Compound, Case, Theory, Remark, Result
CsCl-type NiAl(110) / Si-terminated fluorite NiSi2(111) junction, "listed from the bottom up, matched at 12:11 surface cells, strained by up to 1.8%, each crystal's close-packed rows turned from the last one's by 6°", r2SCAN, an idealized interface, net Q_Bader/A of the bottom NiAl 2.5 e/nm²; Q_Bader/A of the upper NiSi2 -2.5 e/nm²
the CsCl-type NiAl(110) / about 10 Å of melt-quenched Ti3SiN4 / CsCl-type NiAl(110) junction, "the lowest in energy of 3 small samples, listed from the bottom up, close-packed rows parallel", r2SCAN, a learned potential made the glass, net Q_Bader/A of the bottom NiAl 4.1 e/nm²; Bader charge per area on the Ti3SiN4 (positive = electron deficit) -5.4 e/nm²; Q_Bader/A of the upper NiAl 1.3 e/nm²
CsCl-type NiAl(110) / Si-terminated fluorite CoSi2(111) junction, "listed from the bottom up, strained by up to 2.8%, each crystal's close-packed rows turned from the last one's by 9°", r2SCAN, an idealized interface, net Q_Bader/A of the bottom NiAl 3.2 e/nm²; Q_Bader/A of the upper CoSi2 -3.2 e/nm²